First-principles data

The (001) surface plane of monoclinic magnesium metagermanate (MgGeO$_{3}$) in C2/m (11.5 Å slab) was studied in PET-OMAD-S (machine-learned potential), where its surface energy γ equals 1.38 J/m^2.
Within r2SCAN, an isolated sheet of monoclinic Hf$_{2}$TiS$_{6}$ in C2/m (2 monolayers) is found to have a theoretical minimum vertical band gap of 0.798 eV.
The neutral Ag self-interstitial in cubic LaAg$_{2}$ in Fd$\bar{3}$m (cell size N$_{atoms}$ = 24) was studied in PBEsol, where its near-Fermi-level density of states (DOS, window half-width ≈ 0.4 eV) equals 0.741 states/eV per atom.
monoclinic Cd$_{3}$Br$_{5}$Cl in Cm was studied in PBE+D3(BJ), where its enthalpy of formation equals -1.09 eV per atom.